Simulation summary

orthorhombic W2MoVO8 in Cmm2, no. 35 by DFT (LDA) → D(E) averaged from about 0.4 eV below to about 0.4 eV above EF 0.398 states/eV per atom
hexagonal Mn4AuC2As in P-6m2, no. 187, (11-20) facet, t_film = 4.4 Å by DFT-r2SCAN → electron work function 4.7 eV
monoclinic AgP3O8 in C2/m, no. 12 by DFT-HSE06 → theoretical largest energy gap near the Fermi level 5.074 eV, theoretical E_gap (HOMO-LUMO) 5.074 eV
orthorhombic tungsten diphosphide, (100) facet, t_film = 7.9 Å by DFT-r2SCAN → mean nearest-neighbour distance 2.266 Å, film thickness t from the outermost nuclear positions 6.575 Å, shortest nearest-neighbor distance 2.163 Å
4Hb-tantalum disulfide, Ca at the Ta position (Ca_Ta) (site 1 of 2), 1-in-12 replacement by MACE-MPA-0 (machine-learned potential) (remark: doubtful: it includes the strain energy of another functional's geometry) → energy of substitution 0.5 eV
cubic barium hexaboride in Pm-3m, no. 221, Cl at the B position (Cl_B), 2.08% Cl substitution by DFT-PBEsol → a 4.267 Å, average distance from the impurity site to the 5 nearest atoms 2.230 Å, ΔV/V (per-atom volumes) 1.882 %
tetragonal Rb2ReFCl5 in I4mm, no. 107, S at the Cl position (S_Cl) (site 1 of 2), 1-in-20 replacement by B3LYP → theoretical largest energy gap near the Fermi level 2.217 eV, theoretical E_gap (HOMO-LUMO) 2.217 eV, total spin moment ms of the cell 9 μB, maximum site-projected spin moment 1.625 μB
Bi8S9O3 in P1 by BLYP+D3(BJ) (remark: doubtful: it includes the strain energy of another functional's geometry) → enthalpy of mixing ΔH_mix from the P31c end members Bi2O3 and Bi2S3 38.03 meV per atom